Simulation summary

At the r²SCAN level, tantalum cobalt boride (Ta2CoB2) in P4/mbm shows a ρλ product along the least favorable axis of 23.8 ×10⁻¹⁶ Ω m².

According to r²SCAN, intermetallic PtCu3 in I4/mmm has a ρλ product along the least favorable axis of 10.2 ×10⁻¹⁶ Ω m².

At the r²SCAN level, EuCoOSe in P63mc shows a ρλ product along the least favorable axis of 184 ×10⁻¹⁶ Ω m² and a current spin polarisation P of 100 %.

At the r²SCAN level, intermetallic Pd6CuGa in P4/mmm shows a ρλ product along the least favorable axis of 8.47 ×10⁻¹⁶ Ω m².

At the r²SCAN level, Hf3CP in Cmcm shows a ρλ product along the least favorable axis of 27.6 ×10⁻¹⁶ Ω m².

According to r²SCAN, MnSiON in Pca2_1 has a ρλ product along the least favorable axis of 648 ×10⁻¹⁶ Ω m².

At the r²SCAN level, intermetallic RhPdZnSn in I-4m2 shows a ρλ product along the least favorable axis of 14.3 ×10⁻¹⁶ Ω m².

According to r²SCAN, intermetallic SrCo2Zn9 in I4_1/amd has a ρλ product along the least favorable axis of 33.1 ×10⁻¹⁶ Ω m².